Computed values

Crystal & Space group & Theory & Result \\
\hline
Ni5Zn2Ga & I4/mmm & DFT-r2SCAN & lightness in the CIE L*a*b* color space 81; color coordinate a* 0.00; colour coordinate b* 11; CIELAB chroma 11 \\
CaIrO3 & P6322 & DFT-r2SCAN & magnitude of C$_Q$(O) 6.54 MHz; highest O NQR frequency 1.96 MHz \\
Ba$_6$InGe$_2$ & Immm & DFT-r2SCAN & 5p orbital population per Ba atom (occupied states) 6.0; occupied Ba 5p band center relative to the Fermi level -14.09 eV; 5s orbital population per In atom (occupied states) 1.7; occupied In 5s band center relative to the Fermi level -4.66 eV; 5p orbital population per In atom (occupied states) 3.3; occupied In 5p band center relative to the Fermi level -0.58 eV \\
YPd$_6$Al & P4/mmm & DFT-r2SCAN & absorption cross section per particle volume (C$_{abs}$/V) for a small sphere immersed in water, 400 to 700 nm 13 μm²/μm³; absorption cross section per particle volume (C$_{abs}$/V) for a small sphere immersed in water, 700 to 1350 nm 5.0 μm²/μm³ \\